compound; case; theory; remark; change in apparent activation energy relative to the clean surface, both measured from the gas phase [eV]
conversion of adsorbed Ru(acac)2(CO)2 into adsorbed Ru(CH3C(O)CHC(CH2)O)(acac)(CO)2 plus adsorbed H on Ru(10-15) covered beforehand with 5.9 Si per nm²; 1.69 nm² cell, acac: acetylacetonate; r2SCAN+rVV10//rev-vdW-DF2; "the same calculation in rev-vdW-DF2 missed its lab check on clean surfaces' barriers; the clean surface was searched harder than the layer"; 1.94
the reaction Mo(CH2CHCH2)Cp(CO)2* → Mo(cyclo[CCHCHCHCH])(CH2CHCH2)(CO)2* + H* on Mo(321) precovered with 6.6 CO per nm²; 1.67 nm² cell; RPBE//rev-vdW-DF2; "the barrier may be far too high, as the path may not begin at the reactant's lowest pose; the barrier may be too low, as DFT didn't follow the whole path; the clean surface was searched harder than the layer"; 2.27